crystal	symmetry	system	method	result
Sr4SnTe5	I4/mmm	-1.5% uniaxial strain along [001]	MACE-MPA-0 (machine-learned potential)	energy relative to the unstrained cell 2.279 meV/atom; uniaxial stress, positive in tension -1.348 GPa
ceria (ceric oxide)	-	+1% biaxial strain in the (001) plane	GGA-PBEsol	energy relative to the unstrained cell 2.868 meV/atom; mean in-plane stress, positive in tension 3.890 GPa
SnGe3S2Se2	R3m	-1% biaxial strain in the (0001) plane	PET-OMat-S (machine-learned potential)	energy relative to the unstrained cell 0.829 meV/atom; mean in-plane stress, positive in tension -0.550 GPa
copper zinc tin sulphide	I$\bar{4}$2m	-1.5% uniaxial strain along [100]	GGA-PBEsol	energy relative to the unstrained cell 0.666 meV/atom; uniaxial stress, positive in tension -0.731 GPa
Mg3ZnO4	Cmmm	+3.6% biaxial strain in the (001) plane	PET-MAD-S 1.6 (machine-learned potential)	energy relative to the unstrained cell 26.16 meV/atom; mean in-plane stress, positive in tension 11.74 GPa
Cu$_{2}$GaBS$_{4}$	I$\bar{4}$	+3% uniaxial strain along [100]	GGA-PBEsol	energy relative to the unstrained cell 3.915 meV/atom; uniaxial stress, positive in tension 2.673 GPa
hcp elemental ruthenium	-	-1.5% uniaxial strain along [11-20]	PET-OMAD-S (machine-learned potential)	energy relative to the unstrained cell 4.839 meV/atom; uniaxial stress, positive in tension -7.913 GPa
monoclinic Cu2GeS3	Cc	+1.6% uniaxial strain along [001], other dimensions held	r2SCAN+D3(BJ)	energy relative to the unstrained cell 1.947 meV/atom; uniaxial stress, positive in tension 2.143 GPa